DFT results

When Hf2Zr4GaSb2 (space group No. 38) is calculated with PET-MAD-S 1.6 (machine-learned potential), the formation energy is -0.69 eV/atom.

We ran PBEsol on CuAsSe (space group No. 62) and found that its formation energy is -0.10 eV/atom.

When MoPd2Si3 (space group Pmc21) is calculated with r2SCAN, the formation energy is -0.50 eV/atom.

We ran r²SCAN+D3(BJ) on CdGa2GeO6 (space group C2/c) (remark: doubtful: it includes the strain energy of another functional's geometry) and found that its formation energy is -1.83 eV/atom.

When RbLiGeF6 (space group P312) is calculated with PBEsol+D3 (remark: doubtful: it includes the strain energy of another functional's geometry), the formation energy is -2.81 eV/atom.

We ran r2SCAN on HfZr2Ti2N5 (space group No. 71) and found that its formation energy is -1.89 eV/atom.

When Zr3Te2Se (space group Cmcm) is calculated with PET-OMat-S (machine-learned potential), the formation energy is -0.96 eV/atom.

When BaSc2Ni9 (space group No. 166) is calculated with SevenNet-l3i5 (machine-learned potential), the formation energy is -0.23 eV/atom.

We ran r²SCAN-L on Sr2Sn2Se3S (space group No. 8) (remark: doubtful: it includes the strain energy of another functional's geometry) and found that its formation energy is -1.37 eV/atom.

When LaAgMo2O8 (space group I-4) is calculated with PBEsol, the formation energy is -2.20 eV/atom.

We ran PBEsol on A15 V3Pd and found that its formation energy is -0.16 eV/atom.

We ran PBEsol on LaY2ScIn4 (space group R-3m) and found that its formation energy is -0.50 eV/atom.